Calculated properties

Formula; System; Theory; Remark; Et − EV (+2/0, o-Hf0.5Zr0.5O2) [eV]; (+2/0) transition level below the conduction band minimum of orthorhombic Hf0.5Zr0.5O2 [eV]; Thermodynamic transition level ε(+2/0) relative to the valence band maximum of amorphous Al2O3 [eV]; Ec − E(+2/0), amorphous Al2O3 [eV]
an O vacancy near the interface of orthorhombic Hf0.5Zr0.5O2(100) on amorphous Al2O3; 3.9 Å into the amorphous Al2O3 from interface 2, at a site bonded to 3 Al; HSE06 hybrid DFT; "one site in one model; a nearby site is lower; a lower state of another sort isn't counted; includes a wider rearrangement of the stack; not converged with the cell's size; a lower structure may be missing; this method missed its lab check"; 4.28; 1.29; 3.95; 1.49